gas-phase reaction InI2 → InI + I / r2SCAN-D4//PBE0-D3(BJ) (remark: not checked against measurements) / bond dissociation enthalpy, ΔH_298: 113.9 kJ/mol
gas-phase reaction W(C6H6)2 → W(C6H6) + C6H6 / ωB97M-V//PBE0-D3(BJ) (remark: not checked against measurements; a ground state's spin is unsure) / bond dissociation enthalpy, ΔH_298: 388.7 kJ/mol / ΔG$_{rxn}$ at 298 K and 1 bar: 330 kJ/mol / ΔG$_{rxn}$ at 500 K and 1 bar: 290 kJ/mol / ΔG$_{rxn}$ at 700 K and 1 bar: 251 kJ/mol
gas-phase reaction InCl2Br → InCl2 + Br / CCSD(T)//PBE0-D3(BJ) (remark: not checked against measurements) / bond dissociation enthalpy, ΔH_298: 309.4 kJ/mol
gas-phase reaction Ru(dmae)3 → Ru(dmae)2 + dmae, dmae: 2-dimethylaminoethoxo / PBE0-D3(BJ) (remark: not checked against measurements; a ground state's spin is unsure) / bond dissociation enthalpy, ΔH_298: 235.9 kJ/mol / molar reaction entropy Δ_rS_m at 298 K and 1 bar: 247 J/(mol K)